Computed values

an MFM capacitor of tetragonal (P4mm) PbTiO3 (001) with its VN(001) top and bottom electrodes shorted (16 cation planes thick, ending in TiO2 below and PbO above, rock-salt VN strained to fit the film, abrupt single-domain model, polarized toward the top interface, at the interface that the polarization points toward) was studied in r²SCAN+rVV10 (remark: not checked against measurements; the electrode is strained by up to 5.3%), where its areal density of contacts from the film's Pb to the electrode's V equals 6.6 per nm², its shortest length of contacts from the film's Pb to the electrode's V equals 2.90 Å and its mean length of contacts from the film's Pb to the electrode's V equals 2.90 Å.